First-principles data

Within r2SCAN meta-GGA, an O atom (of a hydroxyl; neighbours Ga at 1.95 Å (which has 4 O), Zn at 2.00 Å (5 O), Zn at 2.22 Å (4 O); H at 1.003 Å; 1.0 Å from the defect) at interstitial H (charge +1; as a hydroxyl; nearest metals Ga at 2.3 Å, Zn at 2.4 Å, Zn at 2.5 Å, Zn at 2.7 Å and Ga at 2.9 Å) in amorphous In-Ga-Zn-O (In:Ga:Zn = 1:3:2) (remark: such values missed their lab check; a learned potential made the glass; includes a lasting rearrangement of the glass; the sign means little, as η is near 1) is found to have an oxygen-17 quadrupolar coupling C_Q of -3.49 MHz and an asymmetry parameter of the nuclear quadrupole interaction of 0.88.
Ta(NMe2)5 adsorbed on clean Ta(110) (molecular adsorbate, areal density 0.81 nm⁻²) was studied in r²SCAN+rVV10 (remark: partly dissociated, with a bond stretched by over 18%; at best metastable, as a reacted form is lower in r2SCAN+rVV10), where its deformation energy of the substrate equals 0.74 eV, its adsorbate distortion energy equals 3.81 eV, its interaction energy between the distorted adsorbate and distorted surface equals -6.71 eV and its nonlocal correlation contribution to the adsorption energy (dispersion) equals -1.46 eV.
Within CCSD(T)//ωB97X-D3(BJ), GaF₃ + CH₃CH(CH₃)OH → Ga(CH₃CH(CH₃)O)F₂ + HF (protonolysis, gas phase) is found to have a ΔHr(T = 298 K) of 5.8 kJ/mol.
CH2OH adsorbed on Rh(111) precovered with 11.9 F per nm² (1.01 nm² cell) was studied in optB88-vdW//rev-vdW-DF2 (remark: the same calculation in rev-vdW-DF2 missed its lab check on clean surfaces; includes a transfer of charge that depends on the cell, and is probably overstated; it binds differently on the clean surface), where its ΔE_ads relative to the clean surface (positive = weaker adsorption) equals -1.04 eV.
Within LDA on r²SCAN+rVV10 geometries, a free-standing Hf₀.₅Zr₀.₅O₂ slab (parent phase: polar orthorhombic Pca21, orientation: (001), cation layers: 6) (polar c axis, alternating Hf and Zr planes, 3 H₂O adsorbed on each surface per 26 Å² cell, surfaces labeled by the as-cut polarization) (remark: not checked against measurements; the film left that phase as it relaxed, and what it became depends on the search) is found to have a surface excess energy per unit area relative to the parent crystal and gaseous H₂O at 0 K, averaged over both sides of -1.124 J/m² and a formation energy relative to monoclinic P21/c bulk and gas-phase H₂O at 0 K of -265.3 meV per cation.
Within r²SCAN ΔSCF on r²SCAN+rVV10 geometries, an Al atom (bonded to 3 C, and to F of the surface) of intact adsorbed AlMe3 on AlN(0001), with three F for every four top Al atoms (coverage 1.00 per nm²) (remark: its lab check passed, but had no case like this; the slab has an unscreened polarization field; the slab's own field lowers the top's lines by roughly 0.55 eV against the substrate's; its calibration, in a metal, may not carry over; a bond of the surface opens) is found to have a BE(Al 2p3/2) relative to E_vac of the surface prior to adsorption (single-line experimental calibration) of 80.80 eV.
Within HSE06 hybrid DFT, an O vacancy with added N near the interface of amorphous SiO2 on amorphous InGaZnO4 (model 2) (1.2 Å into the amorphous InGaZnO4 from interface 1) (remark: one site in one model; the defect moves or rebonds away from this site; a nearby site is lower; a lower state of another sort isn't counted; a lower structure may be missing; includes a wider rearrangement of the stack; an unsure charge correction; not checked against measurements) is found to have a nitrogen binding energy (positive when bound, relative to the free atom) for EF at the top of the valence band of amorphous InGaZnO₄ of 7.74 eV and a binding energy with respect to atomic N (positive = exothermic binding) at EF = EV + Eg/2 of amorphous InGaZnO₄ of 3.80 eV.
Within rev-vdW-DF2, HF adsorbed on Al-terminated RuAl(100) precovered with 14.9 F per nm² (surface cell area 1.07 nm²) (remark: this method missed its lab check on clean surfaces; the surface itself rearranges) is found to have a surface binding energy of the adsorbate, Eb (negative if bound) of -0.32 eV.
Within ωB97X-D3(BJ), the gas-phase protolysis MoH2(EtCp)2 + HCOOH → MoH2(EtCp)(HCOO) + EtCpH (EtCpH: 1-ethylcyclopentadiene) is found to have a ΔS of reaction at 1 bar and 298 K of 34.3 J/(mol K) and a ΔZPE_rxn of -6.4 kJ/mol.
Within HSE06 ΔSCF on r²SCAN+rVV10 geometries, a Sn atom (in C2H7O3Sn; bonded to 3 O, and to 2 O of the surface) of the adsorbed product of the step O-Sn(OMe)3* + H2O → O-Sn(OH)(OMe)2* + MeOH (earlier: Sn(OMe)4 monomer binds at O-H and loses OMe as MeOH) on am-InGaZnO₄ with a surface OH concentration of 6.9 per nm² (surface concentration Γ = 0.86 nm⁻²) (remark: its lab check passed, but had no case like this; one small patch, and a learned potential made the glass; the surface is metastable, as it has a lower form; its calibration, in a metal, may not carry over; the product may have lower forms) is found to have a BE(Sn 3d5/2) relative to E_vac of the surface prior to adsorption (single-line experimental calibration) of 491.99 eV.
The niobium–vacancy complex (Nb_Zr–V_O) in m-ZrO₂ (charge +2, spin 1/2, on the O site with 3 Zr at a mean 2.09 Å, about C1 symmetry, nucleus: O with 2 Zr at 2.04 to 2.15 Å and 1 Nb at 2.10 Å, 2.1 Å from the atom with the most spin) was studied in r²SCAN on HSE06 geometries, where its quadrupolar coupling constant χ of oxygen-17 equals 2.02 MHz and its Voronoi spin population of the atom equals 0.043 electrons.
Within PBEsol on rescaled r²SCAN geometries, one additional N atom incorporated in an amorphous Ru₇₀Ta₃₀ matrix (not ZPE-corrected, mean across cells) (remark: not checked against measurements; the glass itself settled at a site, which makes this unsure; a most stable site has a host atom moved to another place, and a lower one may have been missed; for H in metallic glasses such barriers are mostly above the measured ones; a learned potential made the glass) is found to have a diffusion activation energy of 1.54 eV.